Simulation summary

A neutral missing Se atom in hexagonal In2TeSe [#187] was studied in r²SCAN+rVV10, where its change in net magnetic moment per vacancy equals 0.00 μB.